DFT results

## Ruddlesden-Popper Ti2Ca3O7, (100) surface, outermost layer O, subsurface Ca
r²SCAN results
surface formation energy: 0.92 J/m²

## Mo0.85Zr0.15S2 (R3m), disordered solid solution
r²SCAN+rVV10 results
average first-neighbour Mo–S interatomic distance: 2.41 Å
average first-neighbour Zr–S interatomic distance: 2.53 Å

## Pd6Si5 (P21/m), neutral vacant Si site, 2e site (0.06, 0.25, 0.44), under Si-rich conditions
r²SCAN results
formation energy E_f: 0.84 eV

## GaZrPt2 (Cmcm), palladium dissolved at low concentration
r²SCAN results
remark: it replaces Pt
enthalpy of dissolution per solute atom at saturation: 0.06 eV
change in volume on solute incorporation: -0.2 Å³ per solute atom

## GeP2 (Pbam), interstitial H, in the growth that favours it most
r²SCAN+rVV10 with HSE06 band edges results
remark: further charges may be stable
formation energy for EF in the middle of the band gap: 1.17 eV

## orthorhombic-I HfO2, O diffusion via vacancies, ion charge: -2, path: the easiest
r²SCAN on a learned potential's paths results
diffusion barrier: 0.58 eV

## Al7Sr6O16F (I-42d), vacant F site, in the growth environment that most promotes this defect
r²SCAN with HSE06 band edges results
remark: further charges may be stable
E_form at the VBM (q = +1): -4.93 eV
E_form at the VBM (q = 0): 0.24 eV

## L12 TiAl3 (Pm-3m), dilute Te solute
r²SCAN results
remark: it replaces Ti; with a chemical potential of -1.63 eV for the replaced atom
solution enthalpy referenced to the pure solute element: 2.33 eV

## Sc3In3ZrSe8 (R-3m), Zr vacancy, in the growth that favours it most
r²SCAN+rVV10 with HSE06 band edges results
remark: further charges may be stable
E_form at the VBM (q = 0): 2.10 eV
E_form at the VBM (q = -1): 2.10 eV
E_form at the VBM (q = -2): 2.12 eV
E_form at the VBM (q = -3): 2.15 eV
E_form at the VBM (q = -4): 2.21 eV

## PtNi2 (C2/m), (11-2) surface, outermost layer PtNi2, subsurface PtNi2
r²SCAN results
outward displacement of the outermost Pt atoms relative to the slab centre: 0.01 Å
outward displacement of the outermost Ni atoms relative to the slab centre: -0.03 Å

## HfNa2Si2O7 (P-1), substitutional F impurity at the O site, 2i, frac. coords. 0.39 0.37 0.66, growth conditions minimizing the defect's E_form
r²SCAN with HSE06 band edges results
E_form at the VBM (q = +1): -3.16 eV
E_form at the VBM (q = -1): 7.20 eV
E_form at the VBM (q = -2): 13.76 eV
E_form at the VBM (q = -3): 21.14 eV

## niningerite (MgS), vacant S site
HSE results
remark: further charges may be stable
transition level ε(2+/+) measured from the VBM: 2.07 eV
transition level ε(2+/+) measured down from the CBM: 1.74 eV
transition level ε(+/0) measured from the VBM: 2.51 eV
donor ionization energy (+/0): 1.30 eV